compound, space group, system, functional, remark, result
β-Ga2O3, C2/m, "N(O)–Cl(O), charge-state-specific ground-state geometry", HSE06, its two charges lie on unlike sites or axes; not checked against measurements, E(+/0) - E_VBM 1.85 eV; pressure coefficient of ε(+1/0) − EV 3 meV/GPa; rate of change with pressure of EC − ET for the (+1/0) level 43 meV/GPa
an extra Al atom in amorphous MgSiO3, -, mean over cells' lowest sites, r2SCAN, not checked against measurements; a learned potential made the glass; charge or spin leaves the guest in some cells, E(+/0) - E_VBM 4.05 eV
the reaction cyclo[C(CH2CH3)CH2CH2CH2CH2]* → cyclo[C(CH2CH3)CH2CH2CH2CH]* + H* on Si-terminated NiSi2(111), -, -, RPBE//rev-vdW-DF2, not checked against measurements, reaction energy with each species adsorbed separately 0.48 eV
Si(110) with top-site H termination (one H per top Si atom) and 7.2 F per nm² substituted for H, -, "removal of one surface atom as SiF4(g), 1.25 nm² surface cell", rev-vdW-DF2//r2SCAN+rVV10, not checked against measurements; an upper bound, "energy of removal at the most favourable site found, using surface ligands where any are needed 2.84 eV"
gas-phase dissociation La(OMe)3⁻ → La(OMe)2 + OCH3⁻, -, -, ωB97M-V//ωB97X-D3(BJ), not checked against measurements, fragmentation energy at 0 K 3.50 eV
"few-layer H-MoTe2 (3 layers, AbA CaC AbA stacking order)", -, "stacking order: bottom → top, anions: uppercase, doping: symmetric dual gate, carrier temperature: 300 K, geometry: fixed, step: top vacuum − bottom vacuum, each extrapolated to midway between the outermost atoms", r2SCAN+rVV10, this method missed its lab check, potential step ΔV at 3×10¹³ cm⁻² hole doping 0.0 mV; potential step ΔV at 1×10¹³ cm⁻² hole doping 0.0 mV; potential step ΔV at 0.3×10¹³ cm⁻² hole doping 0.0 mV; potential step at zero carrier density 0.0 mV; Δφ (0.3×10¹³ electrons/cm²) 0.0 mV; Δφ (1×10¹³ electrons/cm²) 0.0 mV
TiSi2, Fddd, "substrate-free layer, 0.21 nm thick, parallel to the (001) plane, 1-atomic-layer slab, shortest axis a, longest axis c", PBEsol on rescaled r2SCAN geometries, -, max. site magnetic moment 1.18 Bohr magnetons; minimum local magnetic moment (negative if antiparallel to the largest) 0.02 Bohr magnetons; sum of local magnetic moments per 3-atom cell 1.22 Bohr magnetons
hydroxylated (0001) surface of α-Al2O3 with a bridging OH density of 15.3 nm⁻², -, "reaction O-H* + (O)2MoCl3* → (O)3MoCl2* + HCl (later ligand exchange; following O-H* + MoCl5 → O-MoCl4* + HCl and then O-H* + O-MoCl4* → (O)2MoCl3* + HCl; the grafted Mo is bonded to two O and one OH of the surface), 1.37 nm² surface cell", HSE06-D3(BJ)//r2SCAN+rVV10, r2SCAN+rVV10 missed its lab check on barriers; a higher saddle may lie on the way, "activation barrier from an intermediate 0.68 eV; reverse barrier from an intermediate 0.52 eV; Ea,overall incl. desorption (largest energy increase from any state to a later one) 0.96 eV"
CaPdIn, Pnma, "r2SCAN-relaxed structure, b < a < c", r2SCAN, -, "(ρ₀λ)_a, constant mean free path 19.5 ×10⁻¹⁶ Ω m²; ρ₀λ product along b (constant mean free path approximation) 11.5 ×10⁻¹⁶ Ω m²; product of bulk resistivity and electron mean free path for current along c, with constant mean free path 24.1 ×10⁻¹⁶ Ω m²; product of bulk resistivity and electron mean free path ρ0λ (constant λ, conductivity averaged over directions) 16.7 ×10⁻¹⁶ Ω m²"
Ru, P63/mmc, "stretched along [2-1-10] with all other stress components relaxed to a constant 2 GPa hydrostatic tension, stress and strain in excess of their hydrostatic values", PBEsol, -, tensile Cauchy stress σ at a strain of 1% 4.93 GPa; tensile Cauchy stress σ at a strain of 2.5% 11.5 GPa; tensile Cauchy stress σ at a strain of 5% 20.6 GPa; tensile Cauchy stress σ at a strain of 7.5% 26.8 GPa; tensile Cauchy stress σ at a strain of 10% 30.5 GPa; tensile Cauchy stress σ at a strain of 12.5% 31.4 GPa
TiAl3, I4/mmm, "cobalt diffusing by the vacancy mechanism, substitutional on the Al site, paired with an Al vacancy, chemical potentials limited by the elemental phases or spontaneous vacancy formation, competing compounds neglected", r2SCAN, this method missed its lab check; diffusion in real samples may be far faster, "activation energy of diffusion with equilibrium vacancies, Ti-rich 2.98 eV; activation energy of diffusion with equilibrium vacancies, Al-rich 3.56 eV"
reaction 2 Al(CH3)3(g) + 5 MoO2I2(g) → Mo(s) + 4 MoOI2(g) + 2 AlI(g) + 6 CO(g) + 9 H2(g), -, -, rev-vdW-DF2, "this method missed its lab check, putting depositions too far uphill", "reaction energy without zero-point or thermal corrections 20.17 eV; reaction free energy ΔG(T = 200 °C, pi = 1 bar for each gas) 9.30 eV; reaction free energy ΔG(T = 300 °C, pi = 1 bar for each gas) 7.42 eV; reaction free energy ΔG(T = 400 °C, pi = 1 bar for each gas) 5.54 eV"
an isolated pair of neutral Rh and Hf atoms, -, "lowest electronic state found, head-on collision, by centre-of-mass energy", scalar-relativistic LDA, "not checked against measurements; lacks spin-orbit coupling, which matters here", minimum approach distance at an energy of 1 eV 1.605 Å; minimum approach distance at an energy of 3 eV 1.570 Å; minimum approach distance at an energy of 10 eV 1.486 Å; minimum approach distance at an energy of 30 eV 1.347 Å; minimum approach distance at an energy of 100 eV 1.141 Å
amorphous InGaZnO4 generated with a cooling rate of 270 K/ps, -, "Zn atom (bonded to 4 O at 1.93 to 2.00 Å), pristine, quenched model 4", HSE06 on r2SCAN geometries, such values missed their lab check; a learned potential made the glass, zinc-67 quadrupolar coupling C_Q 32.3 MHz
amorphous In-Ga-Zn oxide (In:Ga:Zn = 2:1:1), -, "In atom (bonded to 5 O; 3.89 Å from the defect) at an O vacancy holding two H (charge +2; as one H on metal and a hydroxyl; the missing O was bonded to 1 In, 1 Ga and 2 Zn; nearest metals In at 1.8 Å, Zn at 2.0 Å, Zn at 2.2 Å, Ga at 2.4 Å and Zn at 3.6 Å)", r2SCAN, "not checked against measurements; a learned potential made the glass; without the cell's charged background, about 0.2 eV higher per unit of positive charge; with the core hole its sign may differ", "In 1s XPS binding energy shift (initial-state approximation) referenced to the mean of all In sites in the defect-free film 0.30 eV; In 1s binding energy shift without final-state effects, relative to the same atom in the absence of the defect 0.20 eV"
non-crystalline HfO2 with 6.7 surface OH groups per square nanometer, -, "reaction O-H* + HfCl4 → O-HfCl3* + HCl at a full inhibitor layer of aniline (bound by aniline + OH* → C6H6N* + H2O; 4.2 per nm²), less one molecule per cell,, 1.19 nm² slab cell, gas phase at 10 Pa", transition-state theory on optB88-vdW//r2SCAN+rVV10, "not checked against measurements; from a constrained structure, not a true saddle; one patch of a glass that a learned potential made; the top may be a constrained point on the way into the layer; with estimated vibrations", "Ea(from adsorbed state, 250 °C) in the Arrhenius rate law 0.35 eV; log10 k_fwd (k_fwd in s⁻¹, adsorbed reactant) at 250 °C 10.1; lg of the reactive collision probability at the surface at 250 °C -1.5"
the Σ99 (557)[1-10] symmetric tilt grain boundary in diamond-cubic C, -, -, HSE06, "from thin grains and few k-points, so it can be tenths of an eV off; a lower structure may exist; the cell has a built-in field", computed electronic band gap 5.46 eV; topmost occupied level with respect to the bulk VBM -0.27 eV; lowest unoccupied level minus the bulk CBM -0.18 eV
anatase TiO2 co-doped with 1 Ba on Ti and 2 F on O sites per 16 formula units, -, "space group P-4m2, lowest-energy configuration sampled, fully relaxed at zero pressure, a ≤ b in the parent anatase frame, single domain, strain held fixed, 0 K", r2SCAN+rVV10 with PBEsol's Born charges and ε∞, this method missed its lab check, "ΔD/(ε0 ΔE) along b between E = ±1 MV/cm 48.7; change in polarization along b on applying 1 MV/cm 4.22 μC cm⁻²; Wst (1 MV/cm, E ∥ b) 2.10 J/cm³"
amorphous In-Ga-O with In:Ga = 1:2, -, "Ga atom (neighbours O at 1.86, 1.95, 2.04 and 2.20 Å; nearest metal In at 2.90 Å; 1.87 Å from the defect) with the most spin in its sphere at an O vacancy holding one H (charge 0; as H on metal; the missing O was bonded to 2 In and 1 Ga; nearest metals In at 1.8 Å, Ga at 1.9 Å, In at 2.4 Å, Ga at 3.2 Å and Ga at 3.3 Å)", r2SCAN, not checked against measurements; a learned potential made the glass; it may ionize in a larger cell; this method's Ga and In couplings were 30 to 70% too small in two measured radicals; the isotropic part lacks core polarization; this form is never the stable one in HSE06, Fermi contact term of the ⁶⁹Ga nucleus 2587 MHz; smallest-magnitude principal component of the ⁶⁹Ga HFC tensor 2534 MHz; ⁶⁹Ga hyperfine tensor eigenvalue of second-largest magnitude 2535 MHz; principal value of A(⁶⁹Ga) with the largest magnitude 2692 MHz
cristobalite-like GeSe2, I-42d, Mg on Ge's site, DD-RSH-CAM, a further charge may be stable, maximum stable charge state 0.00 e; minimum stable charge q_min -2 e
W-for-Cu substitution at the (101)[010] symmetric tilt grain boundary in the θ phase CuAl2, -, "X_Cu substitutional at the GB, distance to GB plane 1.3 Å, one X atom per 0.92 nm²", r2SCAN, not checked against measurements; a lower structure of the clean boundary exists; the solute relaxes over 1 Å off that site, "segregation energy E_seg (zero: solute substituting in bulk CuAl2, negative: bound) -0.09 eV"
an intermediate of the gas-phase ligand exchange CoCl2 + Al(CH3)3 → Co(CH3)Cl + Al(CH3)2Cl, -, "quartet, with both the old and the new bonds", ωB97X-D3(BJ), -, ΔS with respect to the free reactants at 298 K and 1 bar -166.3 J/(mol K); cobalt–aluminum interatomic distance for the additional bond joining the reactants 2.43 Å; Mayer bond order for the additional inter-reactant Co-Al bond 0.23; cobalt–carbon interatomic distance for the additional bond joining the reactants 2.29 Å; Mayer bond order for the additional inter-reactant Co-C bond 0.39; sum of Hirshfeld charges on the atoms of the first reactant -0.11 e
substitutional N at the O site in a-InGaZnO with In:Ga:Zn = 1:1:4, -, averaged over sites, HISS, "a learned potential made the glass; not checked against measurements, and a related check on crystals missed; a single hole may be bound too weakly", donor ionization energy (+/0) 1.45 eV; E_CBM - E(0/−) 0.93 eV; E(+/0) - E_VBM 1.81 eV; acceptor ionization energy (0/−) 2.33 eV
gas-phase reaction Zr(NMe2)3(dmp) → Zr(NMe2)3 + dmp, -, dmp: 3-dimethylaminopropyl, PBE0-D3(BJ), -, Zr-C bond distance to the departing ligand in the reactant complex 2.285 Å; Zr-N bond distance to the departing ligand in the reactant complex 2.583 Å; sum of Wiberg-Mayer bond orders to the leaving ligand 0.99; QTAIM charge of the leaving ligand in the reactant -0.55 e; electronic dissociation energy to frozen fragments 423 kJ mol⁻¹